First-principles data

- RhPd₃ [Pm3̄m, no. 221]: r2SCAN+rVV10 density of states within about 0.4 eV of the Fermi level 1.614 states/eV per atom, energy of mixing from Pd and Rh in the Fm-3m structure 81.58 meV/atom
- VNb [Pm3̄m, no. 221]: r2SCAN density of states within about 0.4 eV of the Fermi level 1.508 states/eV per atom
- rock-salt LaS [Fm-3m]: PBE density of states within about 0.4 eV of the Fermi level 0.481 states/eV per atom
- RhCu [P4/mmm, no. 123]: PBEsol density of states within about 0.4 eV of the Fermi level 1.440 states/eV per atom, shear modulus (Hill average) 65.21 GPa, Young's modulus (Hill average) 178.1 GPa, highest zone-centre vibration of the computed cell 267.8 cm⁻¹, energy of mixing from Rh and Cu in the Fm-3m structure 163.5 meV/atom, Poisson's ratio (Hill average) 0.365
- BeAl2Rh3 [P-3m1]: PBEsol density of states within about 0.4 eV of the Fermi level 0.195 states/eV per atom, shear modulus (Hill average) 119.5 GPa, Young's modulus (Hill average) 302.8 GPa, highest zone-centre vibration of the computed cell 359.3 cm⁻¹, energy of mixing from BeRh and AlRh in the Pm-3m structure -22.14 meV/atom, Poisson's ratio (Hill average) 0.267
- CsCl-type ruthenium monoaluminide: LDA density of states within about 0.4 eV of the Fermi level 0.749 states/eV per atom
- MoTa [Pm3̄m, no. 221]: PBEsol density of states within about 0.4 eV of the Fermi level 0.674 states/eV per atom, shear modulus (Hill average) 88.23 GPa, Young's modulus (Hill average) 236.7 GPa, highest zone-centre vibration of the computed cell 229.5 cm⁻¹, energy of mixing from Mo and Ta in the Im-3m structure -191.1 meV/atom, Poisson's ratio (Hill average) 0.341
- NiSc [Pm3̄m, no. 221]: LDA density of states within about 0.4 eV of the Fermi level 0.671 states/eV per atom